{"formula": "Co2NiSi6(1 0 0) slab", "sg": "Immm", "case": "7.5-Å-thick slab", "xc": "MACE-MPA-0 (machine-learned potential)", "surface energy [J/m2]": 1.48}
{"formula": "Zr2CN", "sg": "P4/mmm", "case": "(110) surface, 4.7 Å film", "xc": "DFT (PBE)", "surface energy [J/m2]": 1.57}
{"formula": "GeSiO4(0 1 0) slab", "sg": "P2_1/c", "case": "6.6-Å-thick slab", "xc": "SevenNet-0 (machine-learned potential)", "surface energy [J/m2]": 0.85}
{"formula": "GaBP2(11-20) slab", "sg": "P3m1", "case": "3.5-Å-thick slab", "xc": "PET-OMat-S (machine-learned potential)", "surface energy [J/m2]": 0.39}
{"formula": "tin dioxide(0001) slab", "sg": "P3_221", "case": "10.4-Å-thick slab", "xc": "DFT (PBE)", "surface energy [J/m2]": 0.64}
{"formula": "WMo", "sg": "Cmmm", "case": "(100) surface, 6.3 Å film", "xc": "DFT (PBEsol)", "surface energy [J/m2]": 3.97}
{"formula": "BeSnAs2(11-20) slab", "sg": "R3m", "case": "8.0-Å-thick slab", "xc": "DFT (PBE)", "surface energy [J/m2]": 0.58}
{"formula": "InAl4Sb5", "sg": "R3m", "case": "(11-20) surface, 6.7 Å film", "xc": "DFT (PBE)", "surface energy [J/m2]": 0.50}
{"formula": "indium monotelluride(10-10) slab", "sg": "P6_3/mmc", "case": "15.0-Å-thick slab", "xc": "DFT (PBE)", "surface energy [J/m2]": 0.23}
{"formula": "silver carbonate(0 0 1) slab", "sg": "P2_1/m", "case": "9.8-Å-thick slab", "xc": "SevenNet-l3i5+D3(BJ) (machine-learned potential)", "surface energy [J/m2]": 0.53}
{"formula": "orthorhombic indium monosulfide(0 0 1) slab", "case": "7.9-Å-thick slab", "xc": "DFT (PBEsol)", "surface energy [J/m2]": 0.37}
{"formula": "CrMoCN(11-20) slab", "sg": "P-6m2", "case": "5.5-Å-thick slab", "xc": "DFT (PBE)", "remark": "doubtful: it includes the strain energy of another functional's geometry", "surface energy [J/m2]": 2.94}
{"formula": "Pt2GeSi(1 0 0) slab", "sg": "Pmn2_1", "case": "3.6-Å-thick slab", "xc": "DFT (PBEsol)", "surface energy [J/m2]": 1.14}
{"formula": "MgZnO2", "sg": "Pmc21", "case": "(010) surface, 16.8 Å film", "xc": "CHGNet 0.3.0 (machine-learned potential)", "surface energy [J/m2]": 1.13}
{"formula": "rock-salt zirconium nitride(0 0 1) slab", "sg": "Fm-3m", "case": "11.5-Å-thick slab", "xc": "optB88-vdW", "remark": "doubtful: it includes the strain energy of another functional's geometry", "surface energy [J/m2]": 1.74}
{"formula": "Sn3Ge2Pb(0 1 0) slab", "sg": "Imm2", "case": "20.1-Å-thick slab", "xc": "DFT (PBEsol)", "surface energy [J/m2]": 0.73}